Simulation summary

Compound & Space group & Case & Method & Remark & Result \\
\hline
bixbyite In2O3 & Ia-3 & C on O's site next to a vacancy of O, charge +1, spin 1/2, about C1 symmetry, nucleus: O with 4 In at 2.16 to 2.21 Å, 2.93 Å from the atom with the most spin & r²SCAN on HSE06 geometries & this charge is never the stable one; in a test radical the isotropic part was over 25% off the all-electron value & isotropic ¹⁷O hyperfine coupling a -25.9 MHz; axial ¹⁷O hyperfine coupling b (A∥ = a + 2b) -7.92 MHz \\
t-Hf$_{0.5}$Zr$_{0.5}$O$_2$:Al (P42/nmc) with 6.25% Al on the cation sublattice and 1.56% charge-compensating V_O on the O sublattice & - & in-plane cell vectors of the polar phase's (001) plane scaled by -3% biaxial strain, own orientation of lowest energy, one special quasi-random Hf$_{15}$Zr$_{15}$Al$_2$O$_{63}$ cell & r²SCAN+rVV10 & the tetragonal cell is distorted, and is tetragonal only on average & volume per cation site 32.48 Å³; mean in-plane stress (positive if tensile) -8.9 GPa \\
gas-phase reaction MoO2(iPr-amd)2 + NH3 → MoO2(NH2)(iPr-amd) + HiPr-amd & - & iPr-amd: N,N'-diisopropylacetamidinato & r²SCAN-D4//PBE0-D3(BJ) & not checked against measurements; the barrier from the reactants' complex may be much higher & activation enthalpy at 298 K (one step, from separated reactants) 53.9 kJ/mol \\
gas-phase dissociative ionization e⁻ + BMe2(StBu) → BMe2 + StBu⁺ (rearranged) + 2 e⁻ & - & - & B2GP-PLYP-D3(BJ)//ωB97X-D3(BJ) & not checked against measurements & thermochemical threshold energy at 0 K 10.80 eV \\
one Au atom on free-standing monolayer 1H-WSe2 with a vacancy of one W and three of its Se neighbours (cut from the upper face) & - & where it lands from above & r²SCAN+rVV10 & - & Bader charge of Au -0.27 e; Hirshfeld moment of Au 0.01 μB; net spin moment 1 μB; shortest Au-W distance 2.65 Å; shortest Au-Se distance 2.65 Å \\
the gas-phase ligand exchange HfCl4 + Al(CH3)3 → Hf(CH3)Cl3 + Al(CH3)2Cl & - & - & ωB97X-D3(BJ) & - & Hf-C distance (new bond in the first product) 2.17 Å; Hf-C Mayer bond order (new bond in the first product) 1.10; Hirshfeld charge on the Hf in the first product 0.68 e; Al-Cl distance (new bond in the second product) 2.11 Å; Al-Cl Mayer bond order (new bond in the second product) 1.14; Hirshfeld charge on the Al in the second product 0.58 e \\
t-Hf$_{0.5}$Zr$_{0.5}$O$_2$:Al (P42/nmc) with 12.5% Al on the cation sublattice and 3.12% charge-compensating V_O on the O sublattice & - & in-plane cell vectors of the polar phase's (111) plane scaled by 0% biaxial strain, own orientation of lowest energy, one special quasi-random Hf$_{14}$Zr$_{14}$Al$_4$O$_{62}$ cell & r²SCAN+rVV10 & the tetragonal cell is distorted, and is tetragonal only on average & volume per cation site 32.84 Å³; mean in-plane stress (positive if tensile) 1.1 GPa \\
silicon-I & - & oxygen at an interstitial site complexed with a monovacancy, charge +1, spin 1/2, about C2v symmetry, nucleus: Si with 4 Si at 2.36 to 2.37 Å, 5.76 Å from the atom with the most spin, mean of 2 alike & DD-PBE0 on HSE06 geometries & the isotropic part lacks core polarization & isotropic ²⁹Si hyperfine coupling a -9.12 MHz; axial ²⁹Si hyperfine coupling b (A∥ = a + 2b) 0.36 MHz \\
m-hafnium dioxide & - & copper at an interstitial site & r²SCAN & - & Bader charge of the Cu atom (defect charge +3) 1.21 e; Bader charge of the Cu atom (defect charge +2) 1.05 e; Bader charge of the Cu atom (defect charge +1) 0.65 e; Bader charge of the Cu atom (defect charge -1) -0.06 e \\
isomerization of cyclic C(C)CCHCHCH(ads) to CHCHCHC(C)C(ads) over Ni/Si-terminated NiSi (111) & - & - & harmonic transition-state theory on r²SCAN+rVV10//rev-vdW-DF2 & the same calculation in rev-vdW-DF2 missed its lab check on barriers; the surface itself rearranges & log10 of the forward rate constant in s⁻¹ (200 °C) -6.8; log10 of the forward rate constant in s⁻¹ (300 °C) -3.3; log10 of the forward rate constant in s⁻¹ (400 °C) -0.8 \\
the aqueous cleavage of the Sn-O bond of Sn(OH)3-OSn(OH)3 (a cluster model of SnO2) by HF & - & 2 further explicit waters, etchant at 1 mol/L, a path on which the metal first binds the new group & B3LYP-D4/C-PCM & this method missed its lab check; the metal has fewer neighbors than in many solids, so may react far more easily than its film; the metal may hold too few waters; ωB97M-V's barriers on metals are below measured ones; forms with a further bridge, which can be much lower, were left out & Gibbs energy rise at 25 °C (between the two points that set ωB97M-V's barrier) 43.3 kJ/mol \\
clean Ru(0001) surface & - & reaction Ru(EtCp)(NC4H4) → C11H12NRu* + H* (by C-H scission; Ru(EtCp)(NC4H4) = (ethylcyclopentadienyl)(pyrrolyl)ruthenium) at a full inhibitor layer of aniline (bound by aniline → C6H6N* + ½ H2; 1.9 per nm²), 1.57 nm² supercell, gas pressure 10 Pa & transition-state theory on rev-vdW-DF2//r²SCAN+rVV10 & not checked against measurements; a spectator ligand has slipped on or left its metal; no path to this product was searched; the inhibitors move aside, over an unknown barrier; with estimated vibrations & log10 of the reverse rate constant in s⁻¹ (250 °C) 6.3 \\
Ru(C$_2$H$_4$)Cl(CO)$_3$* dissociation to RuCl(CO)$_3$* + C$_2$H$_4$* on RuAl(100)-Al & - & - & RPBE//rev-vdW-DF2 & further bonds break past the saddle & activation barrier from the adsorbed reactant 0.54 eV \\
O vacancy decorated with 2 H atoms near the amorphous Al$_2$O$_3$/amorphous InGaZn$_4$O$_7$ interface & - & d$_{int}$ = 6.4 Å (in a-InGaZn$_4$O$_7$, from interface #1) & HISS & one site in one model; a metastable level in HSE06; the glass itself may hold the carrier; the passivant doesn't stay bonded at the defect; includes a wider rearrangement of the stack; the same calculation in HSE06 missed its lab check & transition level above valence band of amorphous InGaZn4O7 (+4/+3) 3.20 eV \\
[Ga(C$_6$H$_5$O$_2$)(H$_2$O)$_4$]²⁺(aq) ⇌ [Ga(C$_6$H$_4$O$_2$)(H$_2$O)$_4$]⁺(aq) + H⁺(aq) & - & ligand, in any protonation state: catecholate & r²SCAN-D4/SMD//B3LYP-D4 with no outer waters and a literature proton hydration energy & the same calculation in ωB97M-V/SMD missed its lab check; the method's mean absolute error on like measurements is 4.0 log units & pKa at 25 °C -5.4 \\
amorphous ternary oxide containing indium and zinc in a mole ratio of 1 to 1 & - & O atom (neighbours In at 2.01 Å (which has 5 O), In at 2.12 Å (5 O), In at 2.12 Å (6 O)), no defects, quench #4, broadening = 1 eV, energy calibrated to expt. ZnO peak & r²SCAN with half a core hole & such values missed their lab check; a learned potential made the glass & onset of the O K-edge absorption (where the cross-section reaches 0.25 Mb) 531.29 eV; centroid of the O K-edge absorption (over 528 to 548 eV) 538.20 eV; peak energy of the O K-edge absorption (1st of 3 peaks) 533.3 eV; peak energy of the O K-edge absorption (2nd of 3 peaks) 538.0 eV; peak energy of the O K-edge absorption (3rd of 3 peaks) 541.8 eV \\
YPd2Sn & Fm-3m & r2SCAN structure & LAK & the lattice has imaginary phonons at 295 K in one or more functionals & mean Fermi velocity 5.86 ×10⁵ m/s \\
an isolated pair of neutral Ru and Au atoms & - & lowest electronic state found, relative to the separate atoms & scalar-relativistic CCSD(T) & not checked against measurements & interaction energy (0.4 Å apart) 7866.7 eV; interaction energy (1 Å apart) 262.9 eV; interaction energy (1.1 Å apart) 163.9 eV; interaction energy (1.2 Å apart) 104.0 eV; interaction energy (1.3 Å apart) 66.86 eV; interaction energy (1.4 Å apart) 42.76 eV \\
gaseous SnH2(NH2)2 & - & name: diamidodihydridotin & ωB97X-D3(BJ) & - & Hirshfeld charge on the Sn atom 0.54 e; Hirshfeld charge on each lone H on the central Sn -0.08 e; Hirshfeld charge on each amido ligand -0.19 e \\
RhH(PF$_3$)* ⟶ Rh(PF$_3$)* + H* at the Si-terminated (011) facet of RhSi (MnP structure type, lattice constants b < a < c) & - & - & RPBE//rev-vdW-DF2 & this method puts whole depositions too far uphill & reaction energy (each species adsorbed separately) 0.14 eV \\
Si3Ge (P-4m2) with Sb on 2.08% of the Si sites (7.5×10²⁰ cm⁻³) & - & ordered alloy, periodic array of neutral dopants, site beside 2 Si and 2 Ge, at the undoped r2SCAN lattice, site symmetry mm2, no spin-orbit coupling & LAK on r²SCAN geometries & not checked against measurements; another form is close in energy, and other methods may prefer it & shift of the valence band edge on doping (aligned at the host's cores) -0.040 eV; spectral weight kept by the valence band edge 99 %; share of the valence band edge on Sb 2.8 %; shift of the conduction band edge on doping (aligned at the host's cores) -0.055 eV; spectral weight kept by the conduction band edge 99 %; share of the conduction band edge on Sb 3.9 % \\
CHNH* dissociation to CH* + NH* on Al$_3$Ta(110)-Al & - & - & harmonic transition-state theory on rev-vdW-DF2 & this method missed its lab check on barriers & log10 of the forward rate constant in s⁻¹ (200 °C) 5.1; log10 of the forward rate constant in s⁻¹ (300 °C) 6.5; log10 of the forward rate constant in s⁻¹ (400 °C) 7.4; log10 of the backward rate constant in s⁻¹ (300 °C, per site at unit coverages) -1.8 \\
surface reaction HCN* → CH* + N* on the Si-terminated PtSi(011) surface (axes b < a < c) & - & - & r²SCAN+rVV10//rev-vdW-DF2 & not checked against measurements; the surface itself rearranges & reaction energy (each species adsorbed separately) 1.45 eV \\
gas-phase dissociation MoCp2Cl2⁺ → MoCpCl2 + Cp⁺ & - & - & ωB97M-V//ωB97X-D3(BJ) & not checked against measurements & dissociation energy at 0 K 4.21 eV \\
dissociation of adsorbed SiCl$_2$I$_2$ into adsorbed SiCl$_2$I and adsorbed I on the Ru/Si-terminated (110) surface of CsCl-type RuSi & - & - & optB88-vdW//rev-vdW-DF2 & not checked against measurements & reaction energy (each species adsorbed separately) -1.77 eV \\
alpha-quartz silicon dioxide & P3$_2$21 & sodium at an interstitial site complexed with boron on the silicon site, charge 0, C1 symmetry, local vibrational mode: the 3rd highest of 3, in a phonon gap & r²SCAN & its lab check passed, but had no case like this; may lie within the host's longitudinal optical band & harmonic wavenumber 890 cm-1; harmonic wavenumber (¹⁰B in place of ¹¹B at the defect's B) 919 cm-1; harmonic wavenumber (³⁰Si in place of ²⁸Si at a nearby Si) 887 cm-1 \\
ligand-exchange pathway from Pt(CH$_2$CHCH$_2$)$_2$ + SiH$_2$Cl$_2$ to Pt(CH$_2$CHCH$_2$)Cl + SiH$_2$ClCH$_2$CHCH$_2$ in the gas phase & - & - & ωB97X-D3(BJ) & - & Pt-Cl distance (new bond in the first product) 2.24 Å; Pt-Cl Mayer bond order (new bond in the first product) 0.94; Hirshfeld charge on the Pt in the first product 0.25 e; Si-C distance (new bond in the second product) 1.87 Å; Si-C Mayer bond order (new bond in the second product) 1.05; Hirshfeld charge on the Si in the second product 0.34 e \\
4H-silicon carbide & P6$_3$mc & copper on the silicon site, lowest-energy structure taken separately for each charge & DD-r²SCAN & not checked against measurements & lowest principal value of the elastic dipole (positive if it expands the crystal) (charge 0) 4.8 eV; middle principal value of the elastic dipole (positive if it expands the crystal) (charge 0) 4.8 eV; highest principal value of the elastic dipole (positive if it expands the crystal) (charge 0) 5.0 eV \\
Al self-diffusion along the Σ3 (111)[1-10] symmetric tilt grain boundary in fcc Al & - & - & GGA-PBEsol & the same calculation in r2SCAN missed its lab check & migration barrier of the Al vacancy (along [1-10]) 0.59 eV; migration barrier of the Al vacancy (along [11-2]) 0.59 eV; migration barrier of the Al self-interstitial (along [1-10]) 0.11 eV; migration barrier of the Al self-interstitial (along [11-2]) 0.11 eV \\
the reaction Ni(CO)4* → Ni(CO)3* + CO* on Al/Ni-terminated NiAl(110) precovered with 22.4 Ni per nm² & - & 0.94 nm² cell & RPBE//rev-vdW-DF2 & it binds differently on the clean surface & energy of the transition state less that on the clean surface, both relative to the gas -1.72 eV \\
amorphous InGaZnO4 of low density (4.75 g/cm³) & - & O atom (bonded to 1 In, 1 Ga and 1 Zn at 1.86 to 2.05 Å), defect-free, quenched sample 5 & r²SCAN & such values missed their lab check; a learned potential made the glass & quadrupole coupling C_Q of ¹⁷O 5.48 MHz; field-gradient asymmetry η 0.20 \\
MoO2(acac)2 adsorbed on Mo(110) precovered with 3.4 C2H5 per nm² & - & 1.75 nm² cell, acac: acetylacetonate & optB88-vdW//rev-vdW-DF2 & the same calculation in rev-vdW-DF2 missed its lab check on clean surfaces & adsorption energy (negative if bound) -5.18 eV \\